Calculated properties

IrOF4 [C2/c, #15] was studied in r2SCAN+rVV10, where its density equals 6.28 g/cm³, its energy above competing phases equals 34 meV/atom and its cohesive energy equals 3.75 eV/atom.
LiNbO3-type PbNiO3 was studied in r2SCAN, where its density equals 8.92 g/cm³, its energy above competing phases equals 11 meV/atom, its cohesive energy equals 4.28 eV/atom and its states at Fermi level equals 0.08 per eV per atom.
Within r2SCAN, Sc2CuGa3 [P3m1, #156] is found to have a density of 5.83 g/cm³, an energy above competing phases of -19 meV/atom and a states at Fermi level of 0.17 per eV per atom.
BaBiO2I [P4/mmm, #123] was studied in r2SCAN+rVV10, where its density equals 6.98 g/cm³, its energy above competing phases equals 123 meV/atom and its cohesive energy equals 4.33 eV/atom.
LiMn2F5 [Cmcm, #63] was studied in r2SCAN+U, where its density equals 3.25 g/cm³ and its energy above competing phases equals 52 meV/atom.
Within r2SCAN+U, Pb2FeVO6 [P4mm, #99] is found to have a density of 7.75 g/cm³, an energy above competing phases of 102 meV/atom and a states at Fermi level of 0.05 per eV per atom.
Within r2SCAN, VCoRhSi [F-43m, #216] is found to have a density of 8.09 g/cm³, an energy above competing phases of 71 meV/atom, a cohesive energy of 5.39 eV/atom and a states at Fermi level of 0.53 per eV per atom.
Within r2SCAN+D4, OH2I2 [P21, #4] (ISPIN = 1) is found to have a density of 3.61 g/cm³.